Calculated properties

crystal	space group	system	theory	remark	result
Cu2O	Pn-3m	P substituting for O, 1 in 8	PBE	doubtful	total magnetic moment per cell 0.099 μB; maximum local spin moment 0.006 μB
La2O3	P-3m1	N substituting for O (6-fold site), under -1% of biaxial strain in the (0001) plane, 1 in 18	PBE	-	total magnetic moment per cell 1 μB; maximum local spin moment 0.872 μB
orthorhombic Sb<sub>2</sub>Se<sub>3</sub>	Pnma	Si dopant on a Sb site (5-fold site), 6.25% Si-doped	rev-vdW-DF2	-	total magnetic moment per cell 1 μB; maximum local spin moment 0.178 μB
M'-type YTaO<sub>4</sub>	-	N dopant on an O site (4-fold site), site fraction 1/16	WC	-	total magnetic moment per cell 1 μB; maximum local spin moment 0.524 μB
Li2NbAsO6	R3	W substituting for Nb, 1 in 4	PBEsol	doubtful: the moment doesn't fit the electron count, so bands are partly filled on this k-mesh	total magnetic moment per cell 0.779 μB; maximum local spin moment 0.319 μB
Ta<sub>2</sub>O<sub>5</sub>	Cmmm	N dopant on an O site (site 3 of 3), 20% N-doped	TPSS	-	total magnetic moment per cell 1 μB; maximum local spin moment 0.537 μB
ordered Sn<sub>0.5</sub>Si<sub>0.5</sub>O<sub>2</sub>	I4<sub>1</sub>/amd	neutral Sn vacancy, cell size N<sub>atoms</sub> = 36	r2SCAN	-	total magnetic moment per cell 4 μB; maximum local spin moment 0.462 μB
Cs<sub>2</sub>PbO<sub>3</sub>	Cmc2<sub>1</sub>	Sb dopant on a Pb site, site fraction 1/6	vdW-DF2	doubtful	total magnetic moment per cell 0.443 μB; maximum local spin moment 0.060 μB
MnBr2	C2/m	Ag substituting for Mn, 1 in 12	rVV10	doubtful: it relaxed to a cell whose proportions differ from the given one's by over 8%	total magnetic moment per cell 4.997 μB; maximum local spin moment 4.348 μB
2H-MoS<sub>2</sub>	P6<sub>3</sub>/mmc	neutral Mo vacancy, cell size N<sub>atoms</sub> = 24	TPSS	doubtful	total magnetic moment per cell 1.941 μB
ordered CdS<sub>0.75</sub>Se<sub>0.25</sub>	Pmm2	neutral Cd vacancy (next to 4 S), cell size N<sub>atoms</sub> = 32	AM05	doubtful	total magnetic moment per cell 0.335 μB; maximum local spin moment 0.040 μB
HfZrS4	P-3m1	I substituting for S (site 3 of 4), 1 in 24	PBE+D3(BJ)	doubtful: the moment doesn't fit the electron count, so bands are partly filled on this k-mesh	total magnetic moment per cell 0.580 μB; maximum local spin moment 0.083 μB
rhombohedral CrCl<sub>3</sub>	R-3	neutral Cr vacancy, cell size N<sub>atoms</sub> = 32	r²SCAN+rVV10	-	total magnetic moment per cell 0.018 μB; maximum local spin moment 2.681 μB
WSTe	P-6m2	I substituting for Te, 1 in 8	PBE+D3(BJ)	doubtful	total magnetic moment per cell 0.255 μB; maximum local spin moment 0.056 μB
wurtzite GaN	P6<sub>3</sub>mc	neutral Ga on the N site, +0.75% biaxial strain in the (0001) plane, 36-atom supercell	r2SCAN	doubtful: the cell isn't fully relaxed	total magnetic moment per cell 2 μB; maximum local spin moment 0.225 μB
InGaS3	R3c	neutral In vacancy, 30-atom cell	PBE	doubtful: the moment doesn't fit the electron count, so bands are partly filled on this k-mesh	total magnetic moment per cell 2.275 μB; maximum local spin moment 0.217 μB